First-principles data

- V4MoWNi2 (Cmmm, No. 65): PBEsol theoretical E_g 0.00 eV
- ZrRuCoGa (F-43m): HSE06 (remark: doubtful) theoretical E_g 0.34 eV
- ScHf4Zn5 (101) (P4/mmm, No. 123), 9.6 Å film: HSE06 theoretical E_g 0.00 eV
- CoCu2Al4 (C2/m): rev-vdW-DF2 theoretical E_g 0.00 eV
- LiScAuAl (F-43m), (110) surface, 4.5 Å film: PBEsol (remark: doubtful: the gap is so narrow that the bands may be crossed or inverted) theoretical E_g 0.04 eV
- RuIrO4 (110) (I4_1md, No. 109), 4.5 Å film: PBEsol+DMFT theoretical E_g 0.00 eV
- MoPb3O8 (Immm): HSE06 theoretical E_g 0.00 eV
- Ti4Mo (I4/m, No. 87): HSE06 theoretical E_g 0.00 eV
- MgZnS2 (Pnma), (001) surface, 13.7 Å film: HISS theoretical E_g 3.83 eV
- LiRuO3 (11-20) (R3c, No. 161), 10.0 Å film: PBEsol theoretical E_g 0.00 eV
- Ti3In, (001) film, about 10 Å thick ({10-10} on the underlying hexagonal axes), with Tl for the outermost In: HSE06 theoretical E_g 0.00 eV
- WMo3ReS10 (Cm, No. 8), sheet, 2 layers: HSE06+D3(BJ) theoretical E_g 0.00 eV